{"formula": "Cl4 F2 K2 Pa1", "sg": "C2/m, monoclinic", "xc": "r2SCAN+rVV10 shifted to the HSE06 gap", "RI at 589 nm (46° from the c axis)": 1.60, "n (λ = 589 nm, E at 36° to a)": 1.65, "refractive index nb at 589 nm": 1.67}
{"formula": "Cs2 I6 Li1 Yb1", "sg": "Fm-3m, cubic", "xc": "r2SCAN+rVV10", "μ_0M_s [T]": 0.026, "Fermi-level spin polarization [%]": -60}
{"formula": "Cr1 Rh2", "sg": "P6_3/mmc, hexagonal", "xc": "DFT (r2SCAN)", "worst-axis ρ0λ [×10⁻¹⁶ Ω m²]": 30.5}
{"formula": "KSb(CO3)2", "sg": "C2/c", "xc": "DFT (r2SCAN)", "me* [m_0]": 5.50}
{"formula": "Ag2 Sr2 Zn15", "sg": "R-3m, rhombohedral", "xc": "DFT (r2SCAN)", "optical absorption per unit volume of a small spherical particle in water between 400 and 700 nm [μm²/μm³]": 12, "optical absorption per unit volume of a small spherical particle in water between 700 and 1350 nm [μm²/μm³]": 3.1}
{"formula": "Cu1 Eu1 P2 Pd1", "sg": "I-4m2, tetragonal", "xc": "DFT (r2SCAN)", "mean imaginary part of the interband dielectric function from 800 to 2500 nm": 21}
{"formula": "Ga6 In2 Sn1", "sg": "P-3m1, trigonal", "xc": "DFT (r2SCAN)", "perceptual lightness L*": 95, "CIE 1976 a* coordinate": 0.00, "CIELAB b*": 0.00, "C* (CIELAB color)": 0.00}
{"formula": "La3 O14 Sb3 Zn2", "sg": "R-3m, rhombohedral", "xc": "DFT (r2SCAN)", "band gap Eg neglecting spin-orbit coupling (r2SCAN) [eV]": 2.95}